| crystal | case | method | remark | result |
|---|---|---|---|---|
| amorphous InGaZnO4 of low density (4.75 g/cm³) | O atom (bonded to 1 In, 1 Ga and 1 Zn at 1.83 to 2.04 Å), defect-free, quenched sample 3 | r2SCAN with semicore states | such values missed their lab check; a learned potential made the glass | C_Q(¹⁷O) 5.01 MHz |
| the gas-phase dissociative ionization e⁻ + Sr(allyl)2 → Sr(allyl)⁺ + allyl + 2 e⁻ | - | ωB97M-V//ωB97X-D3(BJ) | not checked against measurements | thermochemical reaction threshold ΔE(0 K) 7.37 eV |
| GaSb | Mo replacing Ga (MoGa) | r2SCAN+rVV10 | this charge state isn't settled | Bader charge on Mo for defect charge state q = -1 0.39 e |
| hydrogenated amorphous silicon carbonitride (SiCN:H) with 21% H (modelled as Si46N32C26H28) | one CO2 molecule, at one cell's lowest site, centred 2.44 Å from the nearest atom of the undisturbed glass, closest contact C to H 2.52 Å | rev-vdW-DF2 on r2SCAN+rVV10 geometries | not checked against measurements; the glass is a bond-switching model; for the intact gas, which may also react with the glass | dissolution energy (referenced to the free gas, negative if favorable) -0.38 eV |
| antipolar orthorhombic (Pbca) HfO2 with Sc on 3.12% of the cation sites and Ta on 3.12% of the cation sites | stress-free, one quasi-random Hf30ScTaO64 cell | HSE06 on r2SCAN+rVV10 geometries | not checked against measurements | E_HOMO − E_HOMO(polar Pca2_1 phase), anion-aligned -0.13 eV; E_CBM − E_CBM(polar Pca21 phase), aligned at the anions -0.07 eV |
| loss of one Cl atom from adsorbed Al(CH3)2Cl to the surface, forming Al(CH3)2* and Cl*, on Al-terminated CuAl2(001) (θ phase) | - | optB88-vdW//rev-vdW-DF2 | this method puts whole depositions too far uphill | reaction energy relative to isolated adsorbed species, without coadsorbate interactions 0.38 eV |
| α-cristobalite SiO2(101) with 4.9 single Si-OH groups per nm² | etch step (*NH)(*O)2SiF + HF(g) + HF(g) → (*O)2SiF2···*NH2 + HF(g) (HF adding across the Si-N back bond, with a second HF as the proton's relay; NH in place of one of the site's O neighbours), 1.63 nm² cell | HSE06-D3(BJ)//r2SCAN+rVV10 | not checked against measurements | total co-adsorption energy of the two molecules in the initial state, negative for binding -0.98 eV; reaction energy at infinite separation of both reactants and products -0.21 eV; minimum ΔE_rxn over the sites sampled (separated reactants → separated products) -0.46 eV; reaction energy with products still adsorbed, relative to the separated reactants -0.72 eV |
| amorphous In-Ga-Zn oxide (In:Ga:Zn = 5:1:6) | O atom (bonded to 1 In, 2 Ga and 1 Zn at 1.90 to 2.19 Å), defect-free, quenched sample 1 | r2SCAN with semicore states | such values missed their lab check; a learned potential made the glass | C_Q(¹⁷O) 2.68 MHz |
| amorphous Ga2O3 | reaction Ga-O + H2O → Ga-OH + H-O of one molecule with one Ga-O bond, at one 1.84 Å bond picked as typical, with the attacked Ga bonded to 5 O, and the leaving O to 3 Ga at angles of 99° and 129° to the bond, at the transition state | r2SCAN+rVV10 | a learned potential made the glass; other bonds change too; the attacked bond doesn't fully break | net Bader charge of the gallium atom under attack 1.97 e; net Bader charge on the departing O -1.28 e; q_Bader(O of the molecule) -1.30 e; Bader effective charge of the H atom that undergoes transfer 0.59 e |
| gaseous Ga(NH2) | name: amidogallium | CCSD(T)//ωB97X-D3(BJ) | - | vertical ionization potential 9.18 eV |
| amorphous In-Ga-Zn oxide (In:Ga:Zn = 1:3:6) | Ga atom (neighbours O at 1.80, 1.84 and 1.93 Å; H at 1.60 Å; nearest metal Zn at 2.95 Å; 1.6 Å from the defect) at interstitial H (charge -1; as H on metal; nearest metals Ga at 1.6 Å, Zn at 1.9 Å, Zn at 2.6 Å, Ga at 2.7 Å and Ga at 3.1 Å) | HSE06 on r2SCAN geometries | such values missed their lab check; a learned potential made the glass; usually not the lowest form at this charge | ⁷¹Ga quadrupolar coupling constant C_Q -22.7 MHz; η_Q 0.63 |
| coordination of the HO2⁻ anion to [Mn(HO2)(H2O)5]⁺ in water to yield neutral [Mn(HO2)2(H2O)4] and release one H2O | ligand, in any protonation state: peroxide | PBE0-D3(BJ)/SMD//B3LYP-D4 with 12 explicit outer waters | the same calculation in ωB97M-V/SMD missed its lab check; the method's mean absolute error on like measurements is 2.2 log units | log K for binding at 25 °C 0.3 |
| the reaction CH2CNHCH2* → CH2CNHCH* + H* on Co/Si-terminated CoSi(100) | - | harmonic transition-state theory on rev-vdW-DF2 | this method missed its lab check on barriers | log10(k_f/s⁻¹) at 200 °C 10.2; log10(k_f/s⁻¹) at 300 °C 10.7; log10(k_f/s⁻¹) at 400 °C 11.1; log10(k_rev/s⁻¹) at 300 °C, per site at unit coverages 10.1 |
| MoOBr adsorbed on Si-terminated tetragonal MoSi2(112) | - | rev-vdW-DF2 | this method missed its lab check | adsorbate binding energy (negative = attractive) -5.78 eV; formation energy taking Mo(s), HBr(g), H2O(g) and H2(g) as the reference states -2.39 eV |
| isolated Ca⁰–Sb⁰ atom pair | lowest electronic state found, spin-unrestricted | scalar-relativistic r2SCAN | - | difference between the numbers of majority- and minority-spin electrons at 2.2 Å 1; difference between the numbers of majority- and minority-spin electrons at 2.4 Å 1; difference between the numbers of majority- and minority-spin electrons at 2.6 Å 1 |
| alpha-Al2O3 | Cu replacing Al (CuAl), charge +1, spin 1/2, about C1 symmetry, nucleus: O with 1 Cu at 1.89 Å and 3 Al at 1.90 to 2.03 Å, 1.89 Å from the atom with the most spin | HSE06 | - | Fermi contact hyperfine coupling a_iso of ¹⁷O -4.13 MHz; axial component of the ¹⁷O hyperfine tensor, (A∥ − A_iso)/2 7.04 MHz; quadrupolar coupling constant χ of oxygen-17 -8.26 MHz; quadrupolar asymmetry parameter η_Q 0.40; net unpaired spin inside the atomic Voronoi polyhedron -0.047 electrons; spin-up minus spin-down p occupation in the atom's PAW sphere -0.039 electrons |